With r²SCAN, we obtain for the (20-23) surface of ScHf (space group P-6m2) a specific surface energy of 1.64 J m-2.

Calculations on the (100) surface of InGa2AlO6 (space group P-1) with r²SCAN yield a specific surface energy of 0.60 J m-2.

With r²SCAN, we obtain for the (0001) facet of D024 TiNi$_3$ (nonmagnetic calculation) a specific surface energy of 2.43 J m-2.

With r²SCAN+rVV10, we obtain for the (10-1) facet of triclinic CNSOF$_5$ (space group P-1) a specific surface energy of 0.12 J m-2.

Calculations on the (001) facet of tetragonal Lu$_2$RuAl$_4$Ge$_2$ (lutetium ruthenium aluminum germanide) (space group I4/mmm) with r²SCAN yield a specific surface energy of 0.96 J m-2.

With r²SCAN+rVV10, we obtain for the (111) surface of GaAl2N3 (space group Cm) a specific surface energy of 2.44 J m-2.

Calculations on the (041) facet of orthorhombic intermetallic Ca$_3$Ni$_3$Zn (space group Cmcm) (nonmagnetic calculation) with r²SCAN+rVV10 yield a specific surface energy of 0.99 J m-2.

With r²SCAN+rVV10, we obtain for the (210) facet of cubic RhAsTe (space group P2$_1$3) (remark: may be polar) a specific surface energy of 1.45 J m-2.

With r²SCAN, we obtain for the (11-1) facet of monoclinic Sr$_2$Rh$_2$Si (strontium rhodium silicide) (space group C2/c) a specific surface energy of 0.75 J m-2.

Calculations on the (210) facet of cubic intermetallic Ti$_2$MoPb (space group Fm-3m) with r²SCAN yield a specific surface energy of 1.60 J m-2.

Calculations on the (10-11) facet of rhombohedral NiMo$_{17}$N$_{36}$ (nickel molybdenum nitride) (space group R3m) with r²SCAN yield a specific surface energy of 2.39 J m-2.

Calculations on the (001) surface of Y5SnTe5 (space group C2/m) with r²SCAN+rVV10 yield a specific surface energy of 0.72 J m-2.

Calculations on the (20-21) facet of hexagonal intermetallic BaNi$_2$Al$_9$ (space group P6/mmm) (nonmagnetic calculation) with r²SCAN yield a specific surface energy of 0.99 J m-2.

With r²SCAN, we obtain for the (010) facet of orthorhombic Mg$_3$MoN$_4$ (magnesium molybdenum nitride) (space group Pmn2$_1$) a specific surface energy of 1.22 J m-2.

Calculations on the (001) facet of triclinic Bi$_{16}$SiO$_{19}$(SO$_3$)$_7$ (space group P1) with r²SCAN yield a specific surface energy of 0.50 J m-2.

With r²SCAN+rVV10, we obtain for the (010) surface of Nd8P4S3 (space group C2/m) a specific surface energy of 0.88 J m-2.

Calculations on the (110) facet of orthorhombic Pd$_3$Ge$_2$ (palladium germanide) (space group Cmcm) with RPBE yield a specific surface energy of 0.75 J m-2.

With r²SCAN, we obtain for a (100)-oriented cubic Ga3RuBa surface (space group Pm-3m, cubic) a specific surface energy of 0.91 J m-2.

Calculations on the (10-11) facet of rhombohedral intermetallic Sr$_2$Mg$_2$Ga$_{15}$ (space group R-3m) with r²SCAN (remark: perhaps lowered by a distortion) yield a specific surface energy of 0.55 J m-2.

With r²SCAN+rVV10, we obtain for the (11-20) surface of AgCuGa2O4 (space group P-6m2) a specific surface energy of 1.37 J m-2.

Calculations on a (101)-oriented tetragonal Pd2CeSi2 surface (space group I4/mmm, tetragonal) with r²SCAN yield a specific surface energy of 1.51 J m-2.

With r²SCAN+rVV10, we obtain for the (11-21) surface of Gd3Au2In3 (space group P-62m) a specific surface energy of 1.19 J m-2.

With r²SCAN, we obtain for the (211) surface of A15 Zr3Sn (space group Pm-3n) a specific surface energy of 1.53 J m-2.

Calculations on the (110) facet of zinc orthosilicate-II with r²SCAN+rVV10 yield a specific surface energy of 1.29 J m-2.

With r²SCAN, we obtain for the (20-1) surface of AgCu7Ga8O16 (space group C2/m) a specific surface energy of 0.84 J m-2.

With r²SCAN+rVV10, we obtain for the (11-26) surface of ZnSiBiSb (space group R3m) a specific surface energy of 0.49 J m-2.

With r²SCAN, we obtain for the (112) facet of orthorhombic intermetallic SrPdTl$_2$ (space group Cmcm) a specific surface energy of 0.60 J m-2.

Calculations on the (101) facet of tetragonal Nb$_3$B$_2$ (niobium boride) (space group P4/mbm) with r²SCAN yield a specific surface energy of 3.33 J m-2.

With r²SCAN+rVV10, we obtain for the (21-30) facet of hexagonal CsMgBr3 (space group P63/mmc, No. 194) a specific surface energy of 0.24 J m-2.

Calculations on the (10-1) surface of TiGa15Bi8P8 (space group C2) with r²SCAN+rVV10 yield a specific surface energy of 0.88 J m-2.

With r²SCAN, we obtain for the (101) surface of Ba2CoO4 (space group Pnma) a specific surface energy of 0.74 J m-2.

Calculations on the (100) facet of orthorhombic Zn$_2$BeO$_3$ (zinc beryllium oxide) (space group Cmc2$_1$) with r²SCAN yield a specific surface energy of 1.24 J m-2.